According to r²SCAN, InGa2N2As in P3m1, no. 156 (+2.4% equibiaxial strain in (10-10)) (remark: without LO-TO splitting) has a highest optical phonon frequency at Γ of 616 cm^-1.

According to r²SCAN, HfZr3Zn2 in P4mm (on the lattice of HfZr3Cu2) (remark: without LO-TO splitting) has a highest optical phonon frequency at Γ of 210 cm^-1.

At the GFN1-xTB (tight binding) level, YGa3N4 in Pmm2, no. 25 (constrained to the InGa3N4 lattice) (remark: without LO-TO splitting) shows a highest optical phonon frequency at Γ of 498 cm^-1.

According to rVV10, Sn4TiS4Se6 in P3m1, no. 156 (+2.25% (0001) biaxial strain, out-of-plane dimension fixed) (remark: without LO-TO splitting) has a highest optical phonon frequency at Γ of 291 cm^-1.

At the PET-MAD-S 1.6 (machine-learned potential) level, LuRh3B2 in P6/mmm, no. 191 (remark: without LO-TO splitting) shows a highest optical phonon frequency at Γ of 611 cm^-1.

According to r2SCAN+D3(BJ), MgGa2SiN4 in I-42m, no. 121 (6 GPa) (remark: without LO-TO splitting) has a highest optical phonon frequency at Γ of 843 cm^-1.

According to r2SCAN+D3(BJ), Te2Se in R3m, no. 160 (+2.4% equibiaxial strain in (0001)) (remark: without LO-TO splitting) has a highest optical phonon frequency at Γ of 192 cm^-1.

At the r²SCAN level, TiGe in P2_13, no. 198 (remark: without LO-TO splitting) shows a highest optical phonon frequency at Γ of 297 cm^-1.